Computed values

Q: What does r2SCAN give for Y₂PdPt₃Ga₄ (P-4m2)?
A: The formation enthalpy is -1.01 eV per atom.

Task: estimate the r2SCAN+rVV10 result for Pb₂BiVO₆ (P2₁/c).
Answer: formation enthalpy -1.84 eV per atom

Q: What does r2SCAN+rVV10 give for Sr₂YPaP₄ (P2/m)?
A: The formation enthalpy is -1.55 eV per atom.

Q: What does r2SCAN give for AuIrS₂ (C2/c)?
A: The formation enthalpy is -0.36 eV per atom.

Q: What does r2SCAN give for CaPd2Au (P4/mmm)?
A: The formation enthalpy is -0.64 eV per atom.

Task: estimate the r2SCAN result for Cs₃PdH₅ (P4/mbm).
Answer: formation enthalpy -0.33 eV per atom

Task: estimate the r2SCAN+rVV10 result for KSr₂AcSe₄ (P2/m).
Answer: formation enthalpy -2.20 eV per atom

Task: estimate the r2SCAN result for Nb₃CP (Cmcm).
Answer: formation enthalpy -0.83 eV per atom